Calculated properties

Formula & Symmetry & Theory & Remark & Formation energy [eV/atom] \\
\hline
H$_{2}$HfTe & R3m & DFT (LDA) & - & -0.69 \\
AlGaS$_{4}$Sr & P4/nbm & DFT (r2SCAN) & - & -1.54 \\
TiRu3 & P63/mmc & hybrid DFT (HSE06) & doubtful: it includes the strain energy of another functional's geometry & -0.24 \\
O$_{4}$Sn$_{3}$Zn & Amm2 & RPA@r²SCAN & - & -1.36 \\
Al$_{2}$In$_{2}$P$_{3}$Sb & Cm & DFT-PBEsol & - & -0.28 \\
AgGaHg$_{2}$O$_{4}$ & I$\bar{4}$2m & LAK & doubtful: it includes the strain energy of another functional's geometry & -0.81 \\
CuInMgTe$_{3}$ & Cm & MACE-MPA-0 (machine-learned potential) & - & -0.48 \\
ZnCd5Te6 & P31m & DFT-PBEsol & - & -0.38 \\